DFT results

formula; space group; method; 300 K effective moment of the f-block ion in the free-ion limit [μB]
B2BiEuO6; R-3; the free ion's multiplets; 3.1
Cd6Si2Sm7; Cmmm; the free ion's multiplets; 1.6